Ru2MnHf (#123); r²SCAN; mean atomic volume 15.2 A^3/atom
YVN2 (P63/mmc); r²SCAN; mean atomic volume 11.2 A^3/atom
C11H12Cl2N2OS2 (#2); r2SCAN+rVV10; mean atomic volume 11.2 A^3/atom
Pd5Fe4V (#123); r²SCAN; mean atomic volume 13.7 A^3/atom
SnInNb3 (#11); r²SCAN; mean atomic volume 19.4 A^3/atom
PuY2Cs2S6 (#12); r2SCAN+rVV10; mean atomic volume 31.0 A^3/atom
PbSi7P10 (#1); r²SCAN; mean atomic volume 20.6 A^3/atom
Pu3KRb4O12 (#229); r²SCAN; mean atomic volume 16.7 A^3/atom